Simulation summary

According to HISS, tetragonal FeGa₂Te₄ in P-42m, #111 (remark: not the ground state) has a total magnetic moment per atom of 0.6 Bohr magnetons per atom. According to DFT-r2SCAN, tetragonal Ag₂CoCuN₂Sr₄ in I4/mmm, #139 has a total magnetic moment per atom of 0.1 Bohr magnetons per atom. At the DFT-PBEsol level, rhombohedral F₆MnNi in R-3, #148 shows a total magnetic moment per atom of 0.6 Bohr magnetons per atom. As measured, it has a saturation moment per atom of 0.569 μB (LiSbF6 type, 4.2 K, magnetization vs 1/H). At the AM05+U+SOC level, H4CrO2Br2 in C2/m shows a total magnetic moment per atom of 0.4 Bohr magnetons per atom. At the DFT-HSE06 level, NiCN2 in R-3m (-4.5% biaxial strain in the (0001) plane) shows a total magnetic moment per atom of 0.0 Bohr magnetons per atom. According to DFT-HSE06, cubic Mn₃Si in Pm-3m, #221 (fixed Mn₃Ge cell) has a total magnetic moment per atom of 3.2 Bohr magnetons per atom. According to vdW-DF-cx+U, rhombohedral CoF₆Ir in R-3, #148 (at 3 gigapascals) has a total magnetic moment per atom of 0.5 Bohr magnetons per atom. At the HSE03 level, ω-Fe shows a total magnetic moment per atom of 3.0 Bohr magnetons per atom. In the lab, Fe (Im-3m) shows a saturation moment per atom of 2.2 μB (bulk). At the PBEsol+SOC level, PbCoCu2O4 in P4/mmm shows a total magnetic moment per atom of 0.2 Bohr magnetons per atom. According to DFT-PBEsol, cubic Al₂F₆MoNa in Fm-3m, #225 (fixed NaMoTl₂F₆ cell) has a total magnetic moment per atom of 0.3 Bohr magnetons per atom. According to DFT-r2SCAN, orthorhombic CuFe₂RuSi₄Sr₂ in C222, #21 has a total magnetic moment per atom of 0.5 Bohr magnetons per atom. At the HSE12s level, tetragonal B₂Eu in I4/mmm, #139 (fixed EuC₂ cell) shows a total magnetic moment per atom of 2.3 Bohr magnetons per atom.